Computed values

Calculations on MgB₂GeO₆ [#148] (at 4 GPa) with PET-MAD-S 1.6 (machine-learned potential) yield a cell volume per atom of 8 Å³ per atom.
With DFT-HSE06, we obtain for Ir2RhAl4 [R-3m] a cell volume per atom of 15 Å³ per atom.
With OFR2, we obtain for Hf₃Zr₃PdSb₂ [#189] a computed electronic band gap of 0.0 eV.
With DFT-PBEsol, we obtain for TaCu₆Al₅ [#65] (+2.4% (001) biaxial strain, out-of-plane dimension fixed) an electronic density of states near the Fermi level (within about 0.4 eV) of 0.409 states/eV per atom, a strain energy E_s of 12.70 meV per atom and an average of the two in-plane principal stresses (tension taken as positive) of 5.953 GPa.
With HSE06+D3, we obtain for CI₃F [#62] (at 6 GPa) a computed direct band gap of 2.668 eV.
With BLYP+U, we obtain for KSbF₆ [#148] a CBM effective mass of 0.95 m₀.
Calculations on CaLaAg [#107] (fixed CaLaZn cell) with DFT-HSE06 yield an electronic density of states near the Fermi level (within about 0.2 eV) of 0.920 states/eV per atom and a Fermi velocity averaged over the Fermi surface of 4.016 10⁵ m/s.
With SOGGA, we obtain for Fe₃As [#194] (120° spin structure) a computed electronic band gap of 0.0 eV.
Calculations on NbVI₆ [#162] with HSE06+D3(BJ) yield a computed electronic band gap of 0.9 eV.
With DFT-PBEsol, we obtain for NbV₂Ge₆ [#21] (under biaxial strain of -1.5% in the (010) plane) a cell volume per atom of 15 Å³ per atom.
With HSE12+SOC, we obtain for TiCdMg₂ [#123] a cell volume per atom of 20 Å³ per atom.
With revM06, we obtain for C₇H₇NO₂S₄ [#14] a computed direct band gap of 3.917 eV.
Calculations on Li4Si2S5O [Cm] with RS-DDH+SOC yield a computed electronic band gap of 3.1 eV.
Calculations on chalcopyrite CdSiAs₂ (under biaxial strain of -2.25% in the (100) plane) with DFT-HSE06 yield a lattice parameter c of 10.70 Å, a ρ_calc of 5.159 g/cm³, a ⟨d_NN⟩ of 2.415 Å, a smallest first-neighbour distance of silicon of 2.339 Å, a largest Si–ligand distance in the first coordination shell of 2.350 Å and a strain perpendicular to the (100) plane of 2.196 %. Experiment gives unstrained CdSiAs2 (chalcopyrite, I-42d) a = 5.884, c = 10.882 Å (298 K) and a density of 5.117 g/cm³ (X-ray).
With rVV10, we obtain for C₈H₆N₂O₂S₄ [#2] (at 6 GPa) a hole effective mass (harmonic mean over directions) of 0.327 m₀.
Calculations on MoW3S7Se [P3m1] with rev-vdW-DF2 yield a formation enthalpy of -0.9 eV atom⁻¹.
Calculations on NiAs-type BeTe (at 10 GPa) with DFT-r2SCAN yield an electronic density of states near the Fermi level (within about 0.2 eV) of 0.146 states/eV per atom.
Calculations on YLu₂Sc₃Pd₆ [#71] (ε_[001] = -1%, uniaxial) with HISS yield an electronic density of states near the Fermi level (within about 0.4 eV) of 0.472 states/eV per atom.
Calculations on Eu₂H₃I [#164] with M06-SX yield a computed electronic band gap of 1.6 eV.
Calculations on NpSi3 [P4/mmm] with PBEsol+SOC yield a net magnetization of 0.0 μB/atom.
With r2SCAN+rVV10, we obtain for C7H5Bi [Pc] a CBM effective mass of 0.84 m₀.
With HSE06+BSE, we obtain for Ca₂HFBr₂ [#115] an E_b (lowest direct exciton) of 0.820 eV, a lowest bright exciton energy of 4.783 eV and a 589 nm refractive index with excitonic contributions included of 1.922.
With DFT-PBEsol, we obtain for Sc₅Ag₄Zn [#123] (ε_[110] = -4.5%, uniaxial) a cell volume per atom of 19 Å³ per atom.
Calculations on C₄N₅S₃ [#2] (uniaxially strained by +2% along [010], zero transverse strain) with r2SCAN+D4 yield an electronic density of states near the Fermi level (within about 0.4 eV) of 0.183 states/eV per atom, a strain energy E_s of 0.715 meV per atom and an applied uniaxial stress (σ > 0 for tension) of 0.802 GPa.